DFT results

Calculations on diindium pentatelluride(I) with a photovoltaic cell's simulation (drift-diffusion, with HSE06's gap and AMSET on r2SCAN's bands) yield a power conversion efficiency under 520 nm laser illumination of 28.3 %, a PV cell fill factor under monochromatic laser light at 520 nm of 81 %, an Isc per watt of incident laser power at 520 nm of 419 mA/W and a Voc under 520 nm laser irradiation of 0.84 V.